Within PBE, Ba$_{2}$O$_{6}$TiZr in P4/mmm (-1.5% biaxial strain in the (110) plane) is found to have an electron effective mass of 0.64 m_e.

Within PBEsol, SrCaO2 in P-6m2 is found to have a formation energy of -2.82 eV/atom.